According to r²SCAN, vacancy-mediated Ni diffusion in AlTiN2 (I4_1/amd) (ordered-alloy cell, substitutional defect at N as a complex with a N monovacancy) (remark: this method missed its lab check; diffusion in real samples may be far faster) has an activation energy of diffusion with equilibrium vacancies, referenced to N2 of 6.77 eV.

According to RPBE on r²SCAN geometries, vacancy-mediated Li diffusion in Al2Cu (I4/mcm) (substitutional on the Al site, paired with an Al vacancy, chemical potentials limited by the elemental phases or spontaneous vacancy formation, competing compounds neglected) (remark: the same calculation in r2SCAN missed its lab check; an upper bound; diffusion in real samples may be far faster) has a diffusion activation energy at the equilibrium vacancy concentration under Cu-rich conditions of 1.52 eV and a diffusion activation energy at the equilibrium vacancy concentration under Al-rich conditions of 1.75 eV.

According to r²SCAN, Au migration by the vacancy mechanism in HfN (Fm-3m) (on Hf's site, paired with a vacancy of Hf, rich limits set by the pure elements or spontaneous vacancies, ignoring other compounds) (remark: this method missed its lab check; diffusion in real samples may be far faster) has a diffusion activation energy at the equilibrium vacancy concentration under Hf-rich conditions of 4.09 eV and a diffusion activation energy at the equilibrium vacancy concentration under N-rich conditions of 3.20 eV.

According to RPBE on r²SCAN geometries, Ni migration by the vacancy mechanism in Ta2C (P-3m1) (on Ta's site, paired with a vacancy of Ta, rich limits set by the pure elements or spontaneous vacancies, ignoring other compounds) (remark: the same calculation in r2SCAN missed its lab check; diffusion in real samples may be far faster) has a diffusion activation energy at the equilibrium vacancy concentration under Ta-rich conditions of 7.51 eV and a diffusion activation energy at the equilibrium vacancy concentration under C-rich conditions of 6.52 eV.

At the PBEsol on r²SCAN geometries level, vacancy-mediated Ti diffusion in AlNi (Pm-3m) (substitutional on the Al site, paired with an Al vacancy, chemical potentials limited by the elemental phases or spontaneous vacancy formation, competing compounds neglected) (remark: the same calculation in r2SCAN missed its lab check; an upper bound; diffusion in real samples may be far faster) shows a diffusion activation energy at the equilibrium vacancy concentration under Ni-rich conditions of 2.75 eV and a diffusion activation energy at the equilibrium vacancy concentration under Al-rich conditions of 3.86 eV.

At the optB86b-vdW on r²SCAN geometries level, Mo migration by the vacancy mechanism in RuTi (Pm-3m) (on Ti's site, paired with a vacancy of Ti, rich limits set by the pure elements or spontaneous vacancies, ignoring other compounds) (remark: the same calculation in r2SCAN missed its lab check; diffusion in real samples may be far faster) shows a diffusion activation energy at the equilibrium vacancy concentration under Ru-rich conditions of 4.84 eV and a diffusion activation energy at the equilibrium vacancy concentration under Ti-rich conditions of 6.37 eV.

At the r²SCAN level, vacancy-mediated Ru diffusion in Ti5Si3 (P6_3/mcm) (substitutional on the Ti site, paired with a Ti vacancy, chemical potentials limited by the elemental phases or spontaneous vacancy formation, competing compounds neglected) (remark: this method missed its lab check; diffusion in real samples may be far faster) shows a diffusion activation energy at the equilibrium vacancy concentration under Ti-rich conditions of 5.80 eV and a diffusion activation energy at the equilibrium vacancy concentration under Si-rich conditions of 4.50 eV.

At the r²SCAN level, Mo vacancy hopping in Mo2C (Pbcn) (self-diffusion, axes a < c < b, rich limits set by the pure elements or spontaneous vacancies, ignoring other compounds) (remark: this method missed its lab check; diffusion in real samples may be far faster) shows a diffusion activation energy at the equilibrium vacancy concentration under Mo-rich conditions of 4.98 eV and a diffusion activation energy at the equilibrium vacancy concentration under C-rich conditions of 4.73 eV.